{"compound": "clean Al(111) single-crystal surface", "system": "ordered monolayer of the thiol C4H10S (R-SH → RS* + ½ H2, R = butyl), 4.15 molecules per nm², 2 per cell", "method": "r2SCAN+rVV10 on rev-vdW-DF2 geometries", "remark": "not checked against measurements", "bare-substrate work function [eV]": 4.15}
{"compound": "bare (100)-oriented TiN surface", "system": "ordered monolayer of the alcohol C4H10O (R-OH → RO* + ½ H2, R = butyl), 4.48 molecules per nm², 2 per cell", "method": "optB88-vdW on rev-vdW-DF2 geometries", "remark": "not checked against measurements; noisy by about 0.05 eV", "bare-substrate work function [eV]": 3.19}
{"compound": "bare (110)-oriented RuAl surface", "system": "ordered monolayer of the thiol C11H22S (R-SH → RS* + ½ H2, R = undec-10-enyl), 3.99 molecules per nm², 1 per cell", "method": "optB88-vdW on rev-vdW-DF2 geometries", "remark": "not checked against measurements; r2SCAN+rVV10's magnetism here may be an artefact; noisy by about 0.05 eV", "bare-substrate work function [eV]": 4.92}
{"compound": "clean Pt(111) single-crystal surface", "system": "ordered monolayer of the phosphonic acid C12H24F3O3P (R-PO(OH)2 → RPO3H* + ½ H2, R = 12,12,12-trifluorododecyl), 5 molecules per nm², 1 per cell", "method": "BEEF-vdW on rev-vdW-DF2 geometries", "remark": "not checked against measurements", "bare-substrate work function [eV]": 5.92}
{"compound": "clean Ni(111) single-crystal surface", "system": "ordered monolayer of the thiol C12H10S (R-SH → RS* + ½ H2, R = biphenyl-4-yl), 4.81 molecules per nm², 2 per cell", "method": "optB88-vdW on rev-vdW-DF2 geometries", "remark": "not checked against measurements; noisy by about 0.05 eV", "bare-substrate work function [eV]": 5.39}
{"compound": "bare (110)-oriented RuO₂ surface", "system": "ordered monolayer of the amine C6H7N (R-NH2 → RNH2*, R = phenyl), 2.55 molecules per nm², 1 per cell", "method": "optB88-vdW on rev-vdW-DF2 geometries", "remark": "not checked against measurements; r2SCAN+rVV10's magnetism here may be an artefact; noisy by about 0.05 eV", "bare-substrate work function [eV]": 5.75}
{"compound": "clean Cu(110) single-crystal surface", "system": "ordered monolayer of the amine C8H19N (R-NH2 → RNH2*, R = octyl), 3.72 molecules per nm², 1 per cell", "method": "r2SCAN+rVV10 on rev-vdW-DF2 geometries", "remark": "not checked against measurements", "bare-substrate work function [eV]": 4.55}
{"compound": "bare θ-TaN(0001), ending in Ta", "system": "ordered monolayer of the carboxylic acid C19H38O2 (R-COOH → RCOO* + ½ H2, R = octadecyl), 3.84 molecules per nm², 2 per cell", "method": "r2SCAN+rVV10 on rev-vdW-DF2 geometries", "remark": "not checked against measurements", "bare-substrate work function [eV]": 5.24}
{"compound": "bare Ti(0001)", "system": "ordered monolayer of the phosphonic acid C4H11O3P (R-PO(OH)2 → RPO3H* + ½ H2, R = butyl), 4.49 molecules per nm², 1 per cell", "method": "rev-vdW-DF2", "remark": "not checked against measurements; r2SCAN+rVV10's magnetism here may be an artefact", "bare-substrate work function [eV]": 4.59}
{"compound": "bare Ta(110)", "system": "ordered monolayer of the thiol C12H10S (R-SH → RS* + ½ H2, R = biphenyl-4-yl), 5.21 molecules per nm², 2 per cell", "method": "optB88-vdW on rev-vdW-DF2 geometries", "remark": "not checked against measurements; noisy by about 0.05 eV", "bare-substrate work function [eV]": 4.99}
{"compound": "clean Ir(111) single-crystal surface", "system": "ordered monolayer of the thiol C6HF5S (R-SH → RS* + ½ H2, R = pentafluorophenyl), 3.93 molecules per nm², 2 per cell", "method": "optB88-vdW on rev-vdW-DF2 geometries", "remark": "not checked against measurements; noisy by about 0.05 eV", "bare-substrate work function [eV]": 5.78}
{"compound": "bare WC(0001), ending in W", "system": "ordered monolayer of the carboxylic acid C19H38O2 (R-COOH → RCOO* + ½ H2, R = octadecyl), 3.9 molecules per nm², 2 per cell", "method": "r2SCAN+rVV10 on rev-vdW-DF2 geometries", "remark": "not checked against measurements", "bare-substrate work function [eV]": 5.15}
{"compound": "bare (100)-oriented ZrN surface", "system": "ordered monolayer of the phosphonic acid C6H7O3P (R-PO(OH)2 → RPO3H* + ½ H2, R = phenyl), 4.77 molecules per nm², 2 per cell", "method": "optB88-vdW on rev-vdW-DF2 geometries", "remark": "not checked against measurements; noisy by about 0.05 eV", "bare-substrate work function [eV]": 2.72}
{"compound": "clean Re(0001) single-crystal surface", "system": "ordered monolayer of the phosphonic acid C8H19O3P (R-PO(OH)2 → RPO3H* + ½ H2, R = octyl), 4.36 molecules per nm², 2 per cell", "method": "optB88-vdW on rev-vdW-DF2 geometries", "remark": "not checked against measurements; noisy by about 0.05 eV", "bare-substrate work function [eV]": 5.26}
{"compound": "clean Au(111) single-crystal surface", "system": "ordered monolayer of the phosphonic acid C11H23O3P (R-PO(OH)2 → RPO3H* + ½ H2, R = undec-10-enyl), 3.43 molecules per nm², 1 per cell", "method": "optB88-vdW on rev-vdW-DF2 geometries", "remark": "not checked against measurements; noisy by about 0.05 eV; without the herringbone reconstruction", "bare-substrate work function [eV]": 5.48}
{"compound": "β-Mo₂N, clean (001) surface", "system": "ordered monolayer of the thiol C18H38S (R-SH → RS* + ½ H2, R = octadecyl), 5.54 molecules per nm², 1 per cell", "method": "r2SCAN+rVV10 on rev-vdW-DF2 geometries", "remark": "not checked against measurements; r2SCAN+rVV10's magnetism here may be an artefact", "bare-substrate work function [eV]": 3.81}
{"compound": "clean Mo(110) single-crystal surface", "system": "ordered monolayer of C6H6O (R-OH → RO* + ½ H2, R = phenyl), 3.58 molecules per nm², 1 per cell", "method": "BEEF-vdW on rev-vdW-DF2 geometries", "remark": "not checked against measurements", "bare-substrate work function [eV]": 4.79}
{"compound": "bare Ag(111)", "system": "ordered monolayer of the carboxylic acid C12H22O2 (R-COOH → RCOO* + ½ H2, R = undec-10-enyl), 5.56 molecules per nm², 2 per cell", "method": "optB88-vdW on rev-vdW-DF2 geometries", "remark": "not checked against measurements; noisy by about 0.05 eV", "bare-substrate work function [eV]": 4.79}
{"compound": "clean Nb(110) single-crystal surface", "system": "ordered monolayer of the thiol C12H26S (R-SH → RS* + ½ H2, R = dodecyl), 4.34 molecules per nm², 1 per cell", "method": "optB88-vdW on rev-vdW-DF2 geometries", "remark": "not checked against measurements; noisy by about 0.05 eV", "bare-substrate work function [eV]": 4.71}